Simulation summary

Within r2SCAN on r2SCAN+rVV10 geometries, a C atom (bonded to 3 H and N; one of 8 alike) of intact adsorbed Sn(NMe2)4 on a-Si$_3$N$_4$ with 4.3 NH$_2$/nm² and 4.3 NH/nm² (0.86 nm⁻² coverage) (remark: one small patch, and a learned potential made the glass; the surface is metastable, as it has a lower form; partly dissociated, with a bond stretched by over 18%; a bond of the surface opens) is found to have a net Bader charge of the carbon atom in the ground state of 0.36 e, a final-state partial charge on C from Bader analysis, including the charge of the core hole of -0.78 e, a screening electrons gained by the adsorbate with the core hole (Bader count, which overstates charge transfer) of 0.10 and a spread of initial-state C 1s binding-energy shifts over like sites (maximum minus minimum) of 0.34 eV.